First-principles data

Task: estimate the r2SCAN on HSE06 geometries result for Hf on Al's site next to a vacancy of Al in theta-Al2O3 (C2/m) (charge -1, spin 1/2, on the Al site with 4 O at a mean 1.77 Å and the Al site with 6 O at a mean 1.93 Å, about Cs symmetry, nucleus: Al with 4 O at 1.75 to 1.80 Å, 3.13 Å from the atom with the most spin, mean of 2 alike).
Answer: ²⁷Al quadrupolar coupling constant 5.44 MHz and local spin population from Voronoi analysis -0.001 electrons

Task: estimate the DD-PBE0 on HSE06 geometries result for a Ti–Ca defect pair (Ti(Al)–Ca(Al)) in wurtzite aluminum nitride (P6₃mc) (charge -1, spin 1/2, about Cs symmetry, nucleus: Al with 4 N at 1.84 to 1.90 Å, 3.16 Å from the atom with the most spin, mean of 2 alike).
Answer: ²⁷Al quadrupolar coupling constant -3.10 MHz and local spin population from Voronoi analysis 0.002 electrons